{"compound": "ordered Sr0.25Ca0.75S", "space_group": "Cmmm, orthorhombic", "method": "mBJ", "calculated band gap [eV]": 3.5}